First-principles data

At the DD-r2SCAN level, a vacancy of Al next to interstitial H in α-Al2O3 [R-3c] (in its lowest form at each charge) (remark: not checked against measurements) shows a lowest principal value of the elastic dipole (positive if it expands the crystal) (charge -2, Fermi level at the valence band top) of -1.2 eV, a middle principal value of the elastic dipole (positive if it expands the crystal) (charge -2, Fermi level at the valence band top) of 9.7 eV and a highest principal value of the elastic dipole (positive if it expands the crystal) (charge -2, Fermi level at the valence band top) of 14.0 eV.
According to ωB97M-V//ωB97X-D3(BJ), gas-phase negative ion formation via e⁻ + SiHF2I → SiHF2 + I⁻ (remark: not checked against measurements) has a thermochemical threshold energy at 0 K of 0.41 eV.
At the r2SCAN+rVV10 level, a free-standing (-101) slab of monoclinic (P21/c) HfO2 with 8 cation layers (surface oxygen replaced by fluorine (2 F per O), 3 O exchanged per side per 35 Å²) (remark: not checked against measurements; the k-mesh can miss a band edge) shows an electron affinity (from the bulk band edge, mean of both faces) of 3.88 eV.
At the PBEsol level, interstitial tin diffusion in sinoite (Si2N2O) (path: the lowest for long-range travel along one line, charge 0) (remark: not checked against measurements) shows a lowest principal value of the saddle's elastic dipole less the ground state's orientation average (positive if it expands the crystal) of 1.5 eV, a middle principal value of the saddle's elastic dipole less the ground state's orientation average (positive if it expands the crystal) of 6.7 eV and a highest principal value of the saddle's elastic dipole less the ground state's orientation average (positive if it expands the crystal) of 15.9 eV.
At the r2SCAN on r2SCAN+rVV10 geometries level, a surface O atom (bonded to Ti, and to Zn of the adsorbate; accepting an H bond from O; 0.1 Å below the adsorbate-free surface's top heavy atom) beside the adsorbed product of the step O-H* + ZnEt2 → O-ZnEt* + C2H6 on hydroxylated anatase TiO2 (001) facet with 4.7 singly coordinated OH groups per nm² (surface coverage 0.78 nm⁻²) (remark: the real surface's full reconstruction is left out; the product may have lower forms) shows a Bader charge of O (ground state) of -1.12 e and a Bader charge of O (with the core hole, counting its charge) of -0.71 e.
According to ωB97M-V//ωB97X-D3(BJ), the gas-phase dissociation Rh(MeCp)(C4H6)⁺ → Rh(C4H6)⁺ + MeCp (ligand: butadiene) (remark: not checked against measurements) has a dissociation energy at 0 K of 3.79 eV.
At the HSE06 on r2SCAN geometries level, an O atom (bonded to 2 In and 1 Ga at 1.85 to 2.15 Å) in amorphous In-Ga-Zn oxide (In:Ga:Zn = 2:2:1) (defect-free, quenched sample 6) (remark: such values missed their lab check; a learned potential made the glass) shows a quadrupole coupling C_Q of ¹⁷O of 3.05 MHz.
According to HSE06, Y on Si's site in α-quartz SiO2 [P3221] (charge 0, spin 1/2, about C1 symmetry, nucleus: O with 2 Si at 1.60 to 1.61 Å, 2.6 Å from the atom with the most spin) has a net p spin on the atom (in its PAW sphere) of 0.042 electrons.